First-principles data

When ThPSe (P2_1/c, monoclinic) is calculated with r2SCAN+rVV10, the density is 7.98 g/cm³, the energy above competing phases is -44 meV/atom, the cohesive energy is 5.90 eV/atom and the states at Fermi level is 0.11 per eV per atom.